Calculated properties

the decomposition of surface-bound RhCl₃ to surface-bound RhCl₂ and Cl on Rh(111) with 7.9 coadsorbed NH per nm² (supercell area of 1.01 nm²) was studied in optB88-vdW//rev-vdW-DF2 (remark: the same calculation in rev-vdW-DF2 missed its lab check on clean surfaces' barriers; the layer rearranges into a higher form than its reference, and a lower one may exist), where its transition-state energy relative to the adsorbed reactant equals 0.36 eV and its apparent activation energy relative to the gas-phase reactant equals -3.49 eV.

Within HSE06, a Hf_Al-Zn_Al pair in sapphire (Al₂O₃) (charge-state-specific ground-state geometry) (remark: the supercell may bias an open shell's anisotropy; not checked against measurements) is found to have a ∂E^f/∂ε_biax, (001) plane, tensile ε > 0, q = -1, EF = VBM of -551 meV/%, a strain derivative of the defect formation energy for uniaxial stress along [100] (tensile strain positive), charge state -1, EF at the VBM, minimum over defect orientations of -222 meV/% and a formation energy change per unit tensile strain under [100] uniaxial stress, highest value over orientations, q = -1, EF at the valence band maximum of -169 meV/%.

Within r2SCAN, an O atom (bonded to 2 Ga and 1 Zn; 3.09 Å from the defect) at interstitial H (charge -1; as H on metal; nearest metals Ga at 1.6 Å, Ga at 2.4 Å, Zn at 3.0 Å, Zn at 3.2 Å and Zn at 3.3 Å) in amorphous Ga-Zn oxide (Ga:Zn = 1:2) (remark: such values missed their lab check; a learned potential made the glass; usually not the lowest form at this charge; includes a lasting rearrangement of the glass) is found to have a NQCC C_Q for ¹⁷O of 5.82 MHz and an EFG tensor asymmetry of 0.29.

Within r2SCAN, carbon-doped GaP (F-43m) with a dopant concentration of 3.9×10²⁰ atoms/cm³ (1.56% of the phosphorus replaced) (periodic charge-neutral doping, pristine r2SCAN lattice constants, SOC not included) (remark: not checked against measurements) is found to have a Fermi energy measured down from the top of the valence band in the dopant-free host with as many holes and a uniform neutralizing background of 0.137 eV.

a short-circuited RuAl(001)/Ga₀.₆₇Sc₀.₃₃N(0001)/RuAl(001) capacitor with a wurtzite film and Ru-terminated electrodes (8 cation planes thick, ordered alloy with zigzag chains of the rarer cation, CsCl-type RuAl strained to fit the film, single domain, at the interface that the polarization points away from) was studied in r2SCAN+rVV10 (remark: not checked against measurements; an interface reacted), where its surface density of contacts between the film's N and the electrode's Ru equals 14.1 per nm², its shortest N(film)–Ru(electrode) distance equals 2.01 Å, its interatomic distance averaged over N(film)···Ru(electrode) contacts equals 2.13 Å, its surface density of contacts between the film's Ga and the electrode's Ru equals 11.7 per nm², its shortest Ga(film)–Ru(electrode) distance equals 2.63 Å and its interatomic distance averaged over Ga(film)···Ru(electrode) contacts equals 2.97 Å.

Bi on In's site in zinc-blende InP (F-43m) (in its lowest form at each charge) was studied in HSE06, where its relaxation volume in charge state +2 with the Fermi level at the valence band maximum equals 11.8 Å³, its ΔV_rel (q = +2, EF = EC) equals 40.1 Å³, its ∂E^f/∂ε_biax, (001) plane, tensile ε > 0, q = +2, EF = VBM equals -47 meV/% and its dE^f/dε under [110] uniaxial tension, charge state +2, EF = EV equals -23 meV/%.

a threefold-coordinated Ge with two Si and one Ge neighbours and an unpaired dangling bond, near SiO₂ on relaxed Si₀.₅Ge₀.₅(001) (0.5 Å into the Si0.5Ge0.5 from interface 2, total charge 0, reaction: Ge• + H2 → Ge-H + H) was studied in r2SCAN+rVV10 (remark: one path at one site in one model; the same calculation in HSE06 missed its lab check), where its reaction energy for infinitely separated reactants and products equals 1.45 eV.

A self-supporting film (orientation (11-20), thickness 3.01 nm) of Os (P6₃/mmc) (22-layer slab at 300 K, current in the [1-100] direction) was studied in RPBE on rescaled r2SCAN geometries (remark: not checked against measurements; functionals differ widely on its moments), where its ballistic conductance per width G/W at -0.2 eV relative to the Fermi level equals 24.8 G₀/nm, its ballistic conductance per width G/W at -0.1 eV relative to the Fermi level equals 25.0 G₀/nm, its ballistic conductance per width G/W at +0.1 eV relative to the Fermi level equals 25.8 G₀/nm and its ballistic conductance per width G/W at +0.2 eV relative to the Fermi level equals 25.2 G₀/nm.

Within rev-vdW-DF2, an ordered monolayer of the alkyne C8H6 (R-C≡CH → RCC* + ½ H2, R = phenyl) on pristine (0001) facet of Co (coverage 3.81 molecules nm⁻², 2 per surface cell) (remark: not checked against measurements; uncertain by about 0.2 μB) is found to have a spin moment of the ferromagnetic slab after coating minus that before of -1.6 μB per molecule.

the gas-phase oxidative addition NbCp(CO)3 + H2O → NbHCp(OH)(CO)3 was studied in transition-state theory with Eckart tunneling on r2SCAN-D4//ωB97X-D3(BJ) (remark: the same calculation in ωB97M-V missed its lab check on rates; may be far slower at low pressure), where its log10 of the high-pressure-limit rate constant (cm³ molecule⁻¹ s⁻¹) at 100 °C equals -15.3, its log10 of the high-pressure-limit rate constant (cm³ molecule⁻¹ s⁻¹) at 200 °C equals -15.0, its log10 of the high-pressure-limit rate constant (cm³ molecule⁻¹ s⁻¹) at 300 °C equals -14.7 and its log10 of the high-pressure-limit rate constant (cm³ molecule⁻¹ s⁻¹) at 400 °C equals -14.4.

Within PBEsol on HSE06 geometries, F on C's site next to Ti on Si's site in 4H-SiC (P63mc) (4H polytype, charge 0, spin 1/2, on the hexagonal site of Si and the quasi-cubic site of C, about Cs symmetry, nucleus: C with 4 Si at 1.89 to 1.93 Å, 3.48 Å from the atom with the most spin, mean of 2 alike) is found to have an isotropic ¹³C hyperfine coupling constant of 26.7 MHz, a b(¹³C) (where A∥ = a + 2b) of 2.68 MHz and a ∫(ρ↑ − ρ↓) dV over the atom's Voronoi cell of 0.035 electrons.

Si₂Cl₆ on bare wurtzite-structured ZnO(10-10) (not dissociated, surface concentration 0.75E14 cm-2) was studied in r2SCAN+rVV10 (remark: not checked against measurements; at best metastable, as a reacted form is lower in r2SCAN+rVV10), where its adsorption energy, defined as E(adsorbate/surface) − E(surface) − E(free adsorbate) equals -2.27 eV.

Within B3LYP-D4/C-PCM, the aqueous cleavage of the Si-O bond of Si(OH)3-OTi(OH)3 (a cluster model of a silicate of Ti) by HF (3 further explicit waters, etchant at 1 mol/L, associative path) (remark: this method missed its lab check; the metal has fewer neighbors than in many solids, so may react far more easily than its film; the metal may hold too few waters; forms with a further bridge, which can be much lower, were left out) is found to have a Gibbs free energy increase at 25 °C between the two points that define the ωB97M-V barrier of 47.2 kJ/mol.

Within PW6B95-D3(BJ)//ωB97X-D3(BJ), the reaction of GaH(CH₃)₂ with H₂ to form GaH₂(CH₃) and CH₄ in the gas phase is found to have an enthalpy change from reactants to products at 298 K of -26.3 kJ/mol.

One N2 molecule in glassy GeSe₂ (in the limiting constriction of one cell, whose centre lies 2.51 Å from the nearest atom of the undistorted network, shortest contact 2.97 Å for N···Se) was studied in rev-vdW-DF2 on r2SCAN+rVV10 geometries (remark: not checked against measurements; a learned potential made the glass), where its Ea for permeation (highest transition state on the easiest route through the glass vs. the free gas) equals 0.68 eV and its overall diffusion barrier along the optimal minimum-energy path (MEP) through the glass, referenced to the lowest-energy site equals 0.91 eV.

Within r2SCAN, an O atom (bonded to 2 Ga and 1 Zn; 2.94 Å from the defect) at interstitial H (charge -1; as H on metal; nearest metals Ga at 1.6 Å, Zn at 2.1 Å, Ga at 2.9 Å, Zn at 3.0 Å and Zn at 3.3 Å) in amorphous GaZnO_x (Ga/Zn = 1/1) (remark: such values missed their lab check; a learned potential made the glass; usually not the lowest form at this charge) is found to have a NQCC C_Q for ¹⁷O of 5.72 MHz and an EFG tensor asymmetry of 0.57.

Fe impurity in TaN (P-62m) (rich limits from the elemental reference phases or the onset of spontaneous vacancy formation, neglecting secondary compound phases) was studied in optB86b-vdW on r2SCAN geometries (remark: not checked against measurements; may not be converged with the cell's size; this route is in doubt), where its equilibrium activation energy for diffusion by the interstitial mechanism, relative to its most stable site (Ta-rich limit) equals 4.97 eV and its equilibrium activation energy for diffusion by the interstitial mechanism, relative to its most stable site (N-rich limit) equals 7.65 eV.

Within PBEsol + defect scattering theory, interstitial O next to a vacancy of Al in Al5W (P6322) (vacancy on the 2b Al site, in a hole beside the vacant site) (remark: not checked against measurements; only the initial slope, as a whole at.% may add far less) is found to have an isotropic average of the dilute-limit defect resistivity per at.% of 28.8 μΩ cm per at.%.

Within LAK on r2SCAN geometries, a Ga atom (bonded to 4 O; 3.16 Å from the defect) at interstitial H (charge -1; as a hydroxyl; nearest metals Ga at 2.5 Å, Ga at 2.6 Å, In at 2.8 Å, In at 3.0 Å and In at 3.1 Å) in amorphous In-Ga oxide (In:Ga = 1:2) (remark: such values missed their lab check; a learned potential made the glass; metals trap two of the electrons, and in HSE06 such forms are almost never as stable as charge +1; includes a lasting rearrangement of the glass) is found to have a ⁷¹Ga quadrupolar coupling constant C_Q of 17.1 MHz.

Within LAK on r2SCAN geometries, C-doped BP (F-43m, 6.25% of P sites substituted, 2.7×10²¹ cm⁻³) (periodic charge-neutral doping, pristine r2SCAN lattice constants, SOC not included) (remark: not checked against measurements) is found to have a v_doped/v_undoped (band velocity at the Fermi surface, supercell folding corrected) of 0.99, a spectral weight of the unfolded band at the Fermi surface of 97 %, a C band character at EF of 4.3 % and a host band weight on the substitution site before doping (at the Fermi surface) of 3.6 %.

The reaction HBr(g) → HBr(surface, split or whole) on initially clean rutile SnO₂(110) with 1.6 adsorbed HBr molecules per nm² (1.29 nm² supercell) was studied in RPBE//r2SCAN+rVV10 (remark: not checked against measurements; sensitive to the slab's thickness), where its mean ΔE_rxn from zero up to this coverage equals -1.66 eV and its average reaction energy from 0.8 per nm² to this coverage equals -1.68 eV.

Within r2SCAN molecular dynamics, the recoil ejection of Cl from the surface of H-terminated Si(110) (one H per surface Si) after addition of 3.2 HCl per nm² (outermost Cl atom with 1 Cl-Si bond to the surface, 5.304 eV recoil along the outward surface normal, 1.25 nm² cell, 0 K, single trajectory) is found to have a rise in potential energy 9.88 fs into the simulation of 0.70 eV, a rise in potential energy 21.43 fs into the simulation of 1.73 eV, a rise in potential energy 34.54 fs into the simulation of 2.55 eV, a rise in potential energy 52.14 fs into the simulation of 3.34 eV, a rise in potential energy 159.94 fs into the simulation of 4.80 eV and a rise in potential energy 222.37 fs into the simulation of 3.99 eV.

An In atom (bonded to 6 O; 3.95 Å from the defect) at interstitial H (charge -1; as a hydroxyl; nearest metals Ga at 2.3 Å, In at 2.6 Å, In at 2.8 Å, In at 2.8 Å and Ga at 3.0 Å) in amorphous oxide with a metal composition of In:Ga:Zn = 3:1:2 was studied in r2SCAN (remark: such values missed their lab check, which had only other elements; a learned potential made the glass; it may ionize in a larger cell; metals trap two of the electrons, and in HSE06 such forms are almost never as stable as charge +1), where its quadrupole coupling constant C_Q of ¹¹⁵In equals -88 MHz and its EFG tensor asymmetry equals 0.50.

An O atom (bonded to 3 In; 2.24 Å from the defect) at an O vacancy (charge +2; the missing O was bonded to 3 In; nearest metals In at 2.5 Å, In at 2.6 Å, In at 2.6 Å, In at 3.4 Å and In at 3.4 Å) in amorphous InZnO_x (In/Zn = 5/1) was studied in r2SCAN (remark: such values missed their lab check; a learned potential made the glass; the sign means little, as η is near 1), where its NQCC C_Q for ¹⁷O equals 2.63 MHz and its EFG tensor asymmetry equals 0.95.